Computed values

crystal	system	theory	remark	result
the reaction 2 NiCp(NO)(g) + 10 Al(CH3)2Cl(g) → Ni2Al3(s) + 2 AlCp(g) + 5 Al(CH3)Cl2(g) + 2 HCN(g) + 2 CO(g) + 5 H2(g) + 11 CH3(g)	-	ωB97M-V with measured sublimation enthalpies and rev-vdW-DF2's formation energy of the solid	this method missed its lab check	reaction enthalpy at 298 K 17.06 eV
SiH2(NHtBu)2 adsorbed on bare C54-TiSi2(001)	coverage 0.64 per nm², intact	r2SCAN+rVV10	the thin slab distorts; the surface is metastable, as it has a lower form; at best metastable, as a reacted form is lower in r2SCAN+rVV10	Bader net charge on the adsorbed molecule or its fragments -0.74 e; ΔΦ_ads -0.72 eV
dissociative ionization of gas-phase GaCl(NH3) by electron impact to give Ga(NH3)⁺ + Cl + 2e⁻	-	CCSD(T)//ωB97X-D3(BJ)	not checked against measurements	thermochemical threshold at 0 K 9.73 eV
an isolated pair of neutral Mn and Rb atoms	lowest electronic state found, relative to the separate atoms	scalar-relativistic PBE0	not checked against measurements	interaction energy ΔE_int at 3.25 Å 0.033 eV; interaction energy ΔE_int at 3.5 Å -0.124 eV